Within ωB97M-V//ωB97X-D3(BJ), the gas-phase dissociative ionization e⁻ + Ge(OH)(dmap) → Ge(OH)⁺ + dmap + 2 e⁻ (dmap: 1-dimethylamino-2-propoxo) (remark: not checked against measurements) is found to have a thermochemical threshold energy at 0 K of 11.22 eV. the gas-phase dissociative ionization e⁻ + SiMeBr2 → SiMeBr⁺ + Br + 2 e⁻ was studied in B2GP-PLYP-D3(BJ)//ωB97X-D3(BJ) (remark: not checked against measurements), where its thermochemical threshold energy at 0 K equals 11.05 eV. Within r2SCAN-D4//ωB97X-D3(BJ), the gas-phase dissociative electron attachment e⁻ + Ir(hfac)(CO)2 → Ir(hfac)(CO)⁻ + CO (hfac: hexafluoroacetylacetonato) (remark: not checked against measurements) is found to have a thermochemical threshold energy at 0 K of 0.67 eV. Within CCSD(T)//ωB97X-D3(BJ), the gas-phase reaction e + Al(SiH3)Cl2 → Al(SiH3)Cl + Cl⁺ + 2e (remark: not checked against measurements) is found to have a thermochemical threshold energy at 0 K of 17.91 eV. the electron-induced cleavage of a free SiH2(OH)2 molecule into neutral SiH2(OH), the OH⁺ fragment ion and 2 outgoing electrons was studied in CCSD(T)//ωB97X-D3(BJ) (remark: not checked against measurements), where its thermochemical threshold energy at 0 K equals 18.56 eV. dissociative electron attachment to gas-phase RuBr2(CO)3 producing RuBr2(CO)2⁻ and CO was studied in PBE0-D3(BJ)//ωB97X-D3(BJ) (remark: not checked against measurements), where its thermochemical threshold energy at 0 K equals -1.78 eV. Within B2GP-PLYP-D3(BJ)//ωB97X-D3(BJ), the gas-phase dissociative electron attachment e⁻ + MoCp(OH)2 → MoCp(OH) + OH⁻ (remark: not checked against measurements; a ground state's spin is unsure) is found to have a thermochemical threshold energy at 0 K of 1.90 eV. Within PBE0-D3(BJ)//ωB97X-D3(BJ), the electron-induced cleavage of a free AlCl3(C2H4) molecule into neutral AlCl3, the C2H4⁺ fragment ion and 2 outgoing electrons (remark: not checked against measurements) is found to have a thermochemical threshold energy at 0 K of 10.82 eV. Within r2SCAN-D4//ωB97X-D3(BJ), the gas-phase dissociative electron attachment e⁻ + SiMeI → SiMe⁻ + I (remark: not checked against measurements) is found to have a thermochemical threshold energy at 0 K of 2.08 eV. the gas-phase dissociative ionization e⁻ + Hf(NEtMe)2 → Hf(NEtMe)⁺ + NEtMe + 2 e⁻ was studied in r2SCAN-D4//ωB97X-D3(BJ) (remark: not checked against measurements), where its thermochemical threshold energy at 0 K equals 9.32 eV. Within ωB97M-V//ωB97X-D3(BJ), the gas-phase dissociative electron attachment e⁻ + BCl2(OSiMe3) → BCl2⁻ + OSiMe3 (remark: not checked against measurements) is found to have a thermochemical threshold energy at 0 K of 5.14 eV. Within r2SCAN-D4//ωB97X-D3(BJ), the gas-phase dissociative electron attachment e⁻ + HfCpMe3 → HfCpMe2⁻ + CH3 (remark: not checked against measurements) is found to have a thermochemical threshold energy at 0 K of 2.92 eV. AuBr⁺ formation from gas-phase AuBr2 (e⁻ + AuBr2 → AuBr⁺ + Br + 2e⁻) was studied in ωB97M-V//ωB97X-D3(BJ) (remark: not checked against measurements), where its thermochemical threshold energy at 0 K equals 11.60 eV. the gas-phase ion-pair formation e⁻ + 4-MeOC6H4NH2 → C7H8NO⁺ (SMILES COc1ccc([NH])cc1) + H⁻ + e⁻ (parent molecule: 4-methoxyaniline) was studied in ωB97M-V//ωB97X-D3(BJ) (remark: not checked against measurements), where its thermochemical threshold energy at 0 K equals 9.99 eV. the gas-phase dissociative ionization e⁻ + Ti(OEt)2 → Ti(OEt)⁺ + OEt + 2 e⁻ was studied in B2GP-PLYP-D3(BJ)//ωB97X-D3(BJ) (remark: not checked against measurements; a structure keeps a stray imaginary mode), where its thermochemical threshold energy at 0 K equals 11.00 eV. Within PBE0-D3(BJ)//ωB97X-D3(BJ), the gas-phase dissociative electron attachment e⁻ + SiH3(CH2tBu) → SiH3 + CH2tBu⁻ (remark: not checked against measurements) is found to have a thermochemical threshold energy at 0 K of 3.51 eV.